Simulation summary

Within revTPSS, ZrTaSi2 (space group Pmc21) (remark: doubtful: it includes the strain energy of another functional's geometry) is found to have an energy of formation of -0.78 eV/atom.

Within PET-OMAD-S (machine-learned potential), Hf1 Mo2 S8 Sn1 (space group C2/m, no. 12) is found to have an energy of formation of -0.77 eV/atom.

Co1 Fe6 Ni1 (space group Amm2, no. 38) (+1% (001) biaxial strain) was studied in r2SCAN, where its density of states within about 0.2 eV of the Fermi level equals 0.590 states/eV per atom, its spin polarisation near the Fermi level equals -57.96 % and its largest spin moment on one atom equals 2.805 μB.

ordered K$_{0.8}$Na$_{0.2}$Cl (space group I4/m, no. 87) (at p = 8 GPa) was studied in PBE, where its lowest optical phonon at the zone centre (negative if imaginary) equals 56.48 cm⁻¹, its mean electronic relative permittivity equals 2.604, its long-wavelength refractive index (mean over directions) equals 1.614 and its birefringence (extraordinary less ordinary index) equals 0.002.

AgAlO2 (space group P63/mmc) (+1.5% biaxial strain in the (0001) plane) was studied in PBE+D3(BJ) (remark: doubtful), where its hole mass (harmonic mean over directions) equals 2.411 m_e.

ordered ScIn$_{0.5}$Al$_{0.5}$O$_3$ (space group R3, no. 146) was studied in LDA, where its volume equals 10.7 Å³/atom.

Hg2Co2OF6 (space group I41/amd) was studied in PBE+U, where its volume equals 13.6 Å³/atom.

B1 rubidium fluoride ((110) in-plane biaxial strain of -3%, no out-of-plane cell relaxation) was studied in PBEsol, where its mean electron mass equals 0.47 m_e.